First-principles data

formula	symmetry	method	mean electron mass [electron masses]
Ba3Ga2N4	C2/c, no. 15	DFT (r2SCAN)	1.00